- gaseous BH3(py), name: trihydrido(pyridine)boron: G0W0@ωB97X-D3(BJ)//ωB97X-D3(BJ) BE of occupied level 13 (levels counted from the highest, degeneracies grouped) 19.2 eV